Computed values

monoclinic (P21/c) HfO2 with Al on 6.25% of the cation sites, Ce on 3.12% of the cation sites and compensating vacancies on 1.56% of the O sites, stress-free, one quasi-random Hf29Al2CeO63 cell | LDA | direction-averaged clamped-strain static permittivity 18.3 | minimum principal value of the static relative permittivity tensor at fixed strain 15.6 | intermediate principal static dielectric constant (strain-clamped) 19.4 | highest principal static k value at fixed strain 19.8